First-principles data

formula	method	sum of net atomic Bader charges over the adsorbate [e]	ΔΦ upon adsorption (1 adsorbate per 1.11 nm²) [eV]	highest adsorbate normal-mode frequency (harmonic approximation) [cm-1]
cyclo-C(CH₂CH₃)CH₂CHCHCHCH adsorption structure on Mo(321)	rev-vdW-DF2	-0.97	-0.74	3093